amorphous InGaZnO4 of low density (5.53 g/cm³), In atom (with a share of the trapped electrons; neighbours O at 2.10, 2.20, 2.20 and 2.41 Å; nearest metal Zn at 2.58 Å; 4.55 Å from the defect) at interstitial H (charge -1; as a hydroxyl; nearest metals Zn at 2.4 Å, Zn at 2.5 Å, Zn at 2.7 Å, In at 3.2 Å and Ga at 3.3 Å) by r²SCAN (remark: not checked against measurements; a learned potential made the glass; it may ionize in a larger cell; metals trap two of the electrons, and in HSE06 such forms are almost never as stable as charge +1; includes a lasting rearrangement of the glass; without the cell's charged background, about 0.2 eV higher per unit of positive charge; with the core hole its sign may differ) → initial-state In 1s core-level binding energy shift relative to the In average in the defect-free film -0.05 eV, change in the atom's initial-state In 1s binding energy on introducing the defect 0.16 eV